compound, system, theory, remark, E_seg at the most stable site vs. the same site type in bulk Al3Sc (negative if bound) [eV]
Al substituting for Sc at the Σ3 (112)[1-10] symmetric tilt grain boundary in L12 Al3Sc, segregant areal density 0.61 nm^-2, r2SCAN, not checked against measurements, -1.72